PbBa2TlO6 (space group No. 12) by DFT (r2SCAN) -> formation energy per atom -1.69 eV atom⁻¹
BeCaP2 (space group No. 62) by DFT (r2SCAN) -> formation energy per atom -0.85 eV atom⁻¹
CuRbSe4 (space group No. 19) by r2SCAN+rVV10 -> formation energy per atom -0.49 eV atom⁻¹
Au2PtO6 (space group No. 58) by DFT (r2SCAN) -> formation energy per atom -0.10 eV atom⁻¹
Sn4AlCsGe (space group No. 119) by DFT (r2SCAN) -> formation energy per atom -0.09 eV atom⁻¹
ZnSb2 (space group No. 33) by r2SCAN+rVV10 -> formation energy per atom -0.04 eV atom⁻¹
Mn2Sc (space group No. 63) by DFT (r2SCAN) -> formation energy per atom -0.13 eV atom⁻¹
PdAu3H (space group P4/mmm) by DFT (PBEsol) -> formation energy per atom -0.05 eV atom⁻¹
AlCoB4 (space group No. 65) by DFT (r2SCAN) -> formation energy per atom 0.04 eV atom⁻¹
Ba8PtTe5 (space group R-3m) by r2SCAN+rVV10 -> formation energy per atom -1.61 eV atom⁻¹
Nb9O8N (space group P4/mmm) by DFT (r2SCAN) -> formation energy per atom -2.10 eV atom⁻¹
Mo2Lu2O7 (space group No. 88) by r2SCAN+U -> formation energy per atom -2.91 eV atom⁻¹